DFT results

At the rigid-ion Morse (force field) level, monoclinic Ca₃Ge₈MgO₂₀ (space group Pm) shows a bulk modulus of 172 GPa.

At the EAM (force field) level, rhombohedral CoCu₄Ni₃ (space group R3m) shows a bulk modulus of 141 GPa.

According to PET-OMat-S (machine-learned potential), tetragonal AuRuTi₂ (space group P4/mmm) has a bulk modulus of 165 GPa.

At the HSE06 level, tetragonal HI₂Rb (space group I4/mcm) shows a bulk modulus of 8 GPa.

According to PET-OMAD-S (machine-learned potential), Zn2Al3 (space group P-3m1) has a bulk modulus of 79 GPa.

According to HSE06, monoclinic AgAuBa₄F₂O₄ (space group C2/m) has a bulk modulus of 48 GPa.

At the MACE-MPA-0 (machine-learned potential) level, orthorhombic AlAs₂Ga₃Sb₂ (space group Amm2) shows a bulk modulus of 53 GPa.

According to r2SCAN, cubic Cu₅O₈ (space group F4̄3m) (remark: doubtful) has a bulk modulus of 133 GPa.